Calculated properties

Formula; Symmetry; System; Functional; Remark; Result
monoclinic HfO2; -; hydrogen-vacancy pair (H_i–V_O), on the O site with 3 Hf neighbours at a mean 2.08 Å, net spin 1 μB at charge +2 and 0 μB at charge +1, in a metastable form at charge +2; DD-r2SCAN; "one charge is never the lowest (negative U); the pair isn't bound at some charges; such values missed their lab check"; "reorganization energy in charge state +2, from the optimized geometry of charge state +1 0.71 eV; Huang–Rhys S of the final charge state +2 after a vertical transition at the geometry of charge state +1 20; effective mode energy in charge state +2, one-dimensional +2/+1 configuration coordinate 26 meV; reorganization energy in charge state +1, from the optimized geometry of charge state +2 1.33 eV; Huang–Rhys S of the final charge state +1 after a vertical transition at the geometry of charge state +2 40; effective mode energy in charge state +1, one-dimensional +2/+1 configuration coordinate 29 meV"
β-Ga2O3; C2/m; vacancy of Ga next to interstitial H, on the Ga site with 4 O neighbours at a mean 1.84 Å, net spin 1 μB at charge -1 and 0 μB at charge -2, in a metastable form at charge -2; HSE06; such values missed their lab check; "reorganization energy in charge state -1, from the optimized geometry of charge state -2 1.23 eV; Huang–Rhys S of the final charge state -1 after a vertical transition at the geometry of charge state -2 30; effective mode energy in charge state -1, one-dimensional -1/-2 configuration coordinate 36 meV; reorganization energy in charge state -2, from the optimized geometry of charge state -1 1.31 eV; Huang–Rhys S of the final charge state -2 after a vertical transition at the geometry of charge state -1 29; effective mode energy in charge state -2, one-dimensional -1/-2 configuration coordinate 40 meV"